First-principles data

According to TASK, a regular Si-Si bond with added 2 F near the interface of SiO2 on relaxed Si0.25Ge0.75(001) (located in Si0.25Ge0.75, interface 2 at a distance of 0.7 Å) (remark: one site in one model; shallow levels aren't counted) has a charge state stable throughout the band gap of Si0.25Ge0.75 of 0.00 e.